* BiCd2O6Sb [R3]: HSE06 second-order elastic constant C44 32.74 GPa, mixing enthalpy with respect to R3 CdBiO3 and R3 CdSbO3 -147.4 meV atom⁻¹, polycrystalline Poisson's ratio ν (Hill average) 0.346, isotropic aggregate VP 4.711 km/s, isotropic aggregate VS 2.286 km/s, Debye temperature from elastic constants 319.6 K
* AlGa3InN6Sc [R3]: PET-OMat-S (machine-learned potential) second-order elastic constant C44 75.83 GPa, highest Γ-point phonon frequency of the simulation cell 692.7 cm-1, mixing enthalpy with respect to R3 InGa3Al2N6 and R3 InGa3Sc2N6 3.222 meV atom⁻¹, polycrystalline Poisson's ratio ν (Hill average) 0.282, isotropic aggregate VP 6.926 km/s, isotropic aggregate VS 3.817 km/s
* ordered Mg0.2Zn0.8Sc [P4/mmm]: PET-OMat-S (machine-learned potential) second-order elastic constant C44 59.09 GPa, polycrystalline Poisson's ratio ν (Hill average) 0.270, isotropic aggregate VP 5.112 km/s, isotropic aggregate VS 2.869 km/s, Debye temperature from elastic constants 351.6 K
* Fe4MnNi4Pt [P4mm]: SevenNet-l3i5 (machine-learned potential) (remark: doubtful: it relaxed to a cell whose proportions differ from the given one's by over 8%) second-order elastic constant C44 147.5 GPa, polycrystalline Poisson's ratio ν (Hill average) 0.343, isotropic aggregate VP 6.091 km/s, isotropic aggregate VS 2.976 km/s, Debye temperature from elastic constants 436.8 K
* HfInIr2 [I4/mmm]: PET-MAD-S 1.6 (machine-learned potential) second-order elastic constant C44 108.9 GPa, polycrystalline Poisson's ratio ν (Hill average) 0.286, isotropic aggregate VP 4.529 km/s, isotropic aggregate VS 2.480 km/s, Debye temperature from elastic constants 321.1 K
* Cu3MgNi2 [R-3m]: EAM (force field) (remark: doubtful: it relaxed to a cell whose proportions differ from the given one's by over 8%) second-order elastic constant C44 27.37 GPa, polycrystalline Poisson's ratio ν (Hill average) 0.398, isotropic aggregate VP 4.826 km/s, isotropic aggregate VS 1.991 km/s, Debye temperature from elastic constants 279.4 K
* Co3Fe3Ni [I4mm]: EAM (force field) second-order elastic constant C44 100.9 GPa, polycrystalline Poisson's ratio ν (Hill average) 0.354, isotropic aggregate VP 4.979 km/s, isotropic aggregate VS 2.369 km/s, Debye temperature from elastic constants 353.1 K
* Hf2N7Ti5 [R-3m]: PET-MAD-S 1.6 (machine-learned potential) second-order elastic constant C44 186.6 GPa, polycrystalline Poisson's ratio ν (Hill average) 0.249
* CsGeBiBr6 [P312]: PET-MAD-S 1.6 (machine-learned potential) second-order elastic constant C44 5.26 GPa, polycrystalline Poisson's ratio ν (Hill average) 0.372
* AgI5Na4 [R-3m]: PET-OMat-S (machine-learned potential) second-order elastic constant C44 8.25 GPa, polycrystalline Poisson's ratio ν (Hill average) 0.323, isotropic aggregate VP 2.514 km/s, isotropic aggregate VS 1.286 km/s, Debye temperature from elastic constants 132.9 K
* LaSe5Y4 [R-3m]: PET-OMAD-S (machine-learned potential) second-order elastic constant C44 60.50 GPa, polycrystalline Poisson's ratio ν (Hill average) 0.347, isotropic aggregate VP 4.274 km/s, isotropic aggregate VS 2.067 km/s, Debye temperature from elastic constants 240.3 K
* CoCu8 [I4/mmm]: MACE-MPA-0 (machine-learned potential) second-order elastic constant C44 86.21 GPa, highest Γ-point phonon frequency of the simulation cell 208.7 cm-1, polycrystalline Poisson's ratio ν (Hill average) 0.332, isotropic aggregate VP 4.793 km/s, isotropic aggregate VS 2.404 km/s, Debye temperature from elastic constants 351.4 K
* Cu4Pt3 [R3m]: MEAM (force field) second-order elastic constant C44 45.24 GPa, polycrystalline Poisson's ratio ν (Hill average) 0.370, isotropic aggregate VP 4.245 km/s, isotropic aggregate VS 1.928 km/s, Debye temperature from elastic constants 271.5 K
* CuLaNiSi2 [P4/nmm]: PET-OMat-S (machine-learned potential) second-order elastic constant C44 84.18 GPa, polycrystalline Poisson's ratio ν (Hill average) 0.263, isotropic aggregate VP 5.590 km/s, isotropic aggregate VS 3.172 km/s, Debye temperature from elastic constants 411.6 K
* C4Cr2NbTa [R-3m]: SevenNet-0 (machine-learned potential) second-order elastic constant C44 108.3 GPa, polycrystalline Poisson's ratio ν (Hill average) 0.328, isotropic aggregate VP 6.416 km/s, isotropic aggregate VS 3.245 km/s, Debye temperature from elastic constants 501.8 K
* Ag8Ni [I4/mmm]: EAM (force field) second-order elastic constant C44 53.03 GPa, polycrystalline Poisson's ratio ν (Hill average) 0.358, isotropic aggregate VP 3.926 km/s, isotropic aggregate VS 1.848 km/s, Debye temperature from elastic constants 243.0 K
* NbRu3Ge2 [P4/mmm]: MACE-MPA-0 (machine-learned potential) second-order elastic constant C44 67.03 GPa, polycrystalline Poisson's ratio ν (Hill average) 0.359, isotropic aggregate VP 5.833 km/s, isotropic aggregate VS 2.739 km/s, Debye temperature from elastic constants 375.7 K
* TiTa2NbC4 [P4/mmm]: PBEsol second-order elastic constant C44 184.6 GPa, polycrystalline Poisson's ratio ν (Hill average) 0.217, isotropic aggregate VP 7.618 km/s, isotropic aggregate VS 4.577 km/s, Debye temperature from elastic constants 683.4 K
* Au6Ca2Sb [P-3m1]: SevenNet-l3i5 (machine-learned potential) second-order elastic constant C44 19.52 GPa, polycrystalline Poisson's ratio ν (Hill average) 0.430, isotropic aggregate VP 2.769 km/s, isotropic aggregate VS 0.971 km/s, Debye temperature from elastic constants 116.2 K
* Cd3Cu2PtY3 [P-62m]: PET-OMat-S (machine-learned potential) second-order elastic constant C44 36.75 GPa, highest Γ-point phonon frequency of the simulation cell 159.2 cm-1, polycrystalline Poisson's ratio ν (Hill average) 0.343, isotropic aggregate VP 3.780 km/s, isotropic aggregate VS 1.848 km/s, Debye temperature from elastic constants 221.7 K
* Ag5Al2 [R-3m]: EAM (force field) second-order elastic constant C44 25.85 GPa, polycrystalline Poisson's ratio ν (Hill average) 0.363, isotropic aggregate VP 4.137 km/s, isotropic aggregate VS 1.917 km/s, Debye temperature from elastic constants 250.8 K
* Al2SiTe [I-42d]: HSE06 second-order elastic constant C44 41.20 GPa, polycrystalline Poisson's ratio ν (Hill average) 0.262, isotropic aggregate VP 5.569 km/s, isotropic aggregate VS 3.161 km/s, Debye temperature from elastic constants 351.8 K
* BrPoSb [P3m1]: PET-MAD-S 1.6+D3(BJ) (machine-learned potential) second-order elastic constant C44 16.74 GPa, polycrystalline Poisson's ratio ν (Hill average) 0.298
* C3Hf4N [P4/mmm]: PET-MAD-S 1.6 (machine-learned potential) second-order elastic constant C44 151.5 GPa, polycrystalline Poisson's ratio ν (Hill average) 0.191, isotropic aggregate VP 5.925 km/s, isotropic aggregate VS 3.661 km/s, Debye temperature from elastic constants 521.1 K
* HfInNiPt [F-43m]: PBEsol second-order elastic constant C44 75.07 GPa, polycrystalline Poisson's ratio ν (Hill average) 0.396
* ClH2K3 [P-3m1]: HSE06 second-order elastic constant C44 11.19 GPa, polycrystalline Poisson's ratio ν (Hill average) 0.226, isotropic aggregate VP 4.088 km/s, isotropic aggregate VS 2.431 km/s, Debye temperature from elastic constants 270.1 K
* Y3RuIn3Ge2 [P-62m]: PET-OMAD-S (machine-learned potential) second-order elastic constant C44 65.06 GPa, polycrystalline Poisson's ratio ν (Hill average) 0.268, isotropic aggregate VP 4.454 km/s, isotropic aggregate VS 2.507 km/s, Debye temperature from elastic constants 298.8 K
* Nb4Ti4Zn [I4/mmm]: PET-MAD-S 1.6 (machine-learned potential) second-order elastic constant C44 37.06 GPa, polycrystalline Poisson's ratio ν (Hill average) 0.382, isotropic aggregate VP 4.925 km/s, isotropic aggregate VS 2.156 km/s, Debye temperature from elastic constants 281.0 K
* CsKSe [P4/nmm]: PET-OMat-S (machine-learned potential) second-order elastic constant C44 5.05 GPa, polycrystalline Poisson's ratio ν (Hill average) 0.314, isotropic aggregate VP 2.542 km/s, isotropic aggregate VS 1.325 km/s, Debye temperature from elastic constants 127.5 K
* LaPSY [R3m]: MACE-MPA-0 (machine-learned potential) second-order elastic constant C44 60.66 GPa, polycrystalline Poisson's ratio ν (Hill average) 0.251, isotropic aggregate VP 5.362 km/s, isotropic aggregate VS 3.093 km/s, Debye temperature from elastic constants 353.4 K
* As2BaLi4 [R-3m]: SevenNet-l3i5 (machine-learned potential) second-order elastic constant C44 17.19 GPa, polycrystalline Poisson's ratio ν (Hill average) 0.179, isotropic aggregate VP 3.984 km/s, isotropic aggregate VS 2.492 km/s, Debye temperature from elastic constants 297.3 K
* SiSn2Sr6 [P-62m]: PET-MAD-S 1.6 (machine-learned potential) second-order elastic constant C44 23.98 GPa, polycrystalline Poisson's ratio ν (Hill average) 0.262, isotropic aggregate VP 3.623 km/s, isotropic aggregate VS 2.059 km/s, Debye temperature from elastic constants 205.2 K